In5P2As3 [R3m], (11-20) surface, 6.5 Å film; GGA-PBE; ionization potential (IP): 5.03 eV
WSSe [R3m], sheet, 2 layers; DFT-LDA (remark: doubtful); ionization potential (IP): 4.66 eV
SnGeBi4Te8 [Cm], sheet, 1 layer; DFT-LDA (remark: doubtful); ionization potential (IP): 5.31 eV
SnPtS2TeSe, atomically thin sheet; DFT-LDA; ionization potential (IP): 5.11 eV
InGaSSe [R3m], sheet, 2 layers; DFT-LDA (remark: doubtful); ionization potential (IP): 6.24 eV
CdI2-type platinic oxide, atomically thin sheet, 4 layers; GGA-PBEsol; ionization potential (IP): 6.91 eV
stannic sulfide (SnS2) [I-42d], (110) surface, 13.6 Å film; WC; ionization potential (IP): 6.38 eV [experimental value: SnS2 (P-3m1): ionisation energy = 6.44 eV (single crystal, 300 K, slight surface contamination, possible band bending, XPS)]
Ga2PSb [P3m1], (11-20) surface, 8.1 Å film; GGA-PBE; ionization potential (IP): 4.82 eV
CdInAlO4 [R3m], (11-20) surface, 5.0 Å film; PBE+D3; ionization potential (IP): 5.51 eV
Pb2P2S7 [C2], (001) surface, 7.3 Å film; GGA-PBEsol; ionization potential (IP): 5.86 eV
HfZrSe4 [C2/m], atomically thin sheet, 3 layers; DFT-LDA; ionization potential (IP): 5.68 eV
rhombohedral indium(II) selenide, atomically thin sheet, 2 layers; r2SCAN+D3(BJ); ionization potential (IP): 5.90 eV